Computed values

AuNb2Si2Sb2 [P-4m2] by r²SCAN → theoretical band gap 0.00 eV
CsLiMg4B10F40 [P-1] by r²SCAN → density 2.08 g/cm³, energy above competing phases 5 meV/atom, cohesive energy 5.17 eV/atom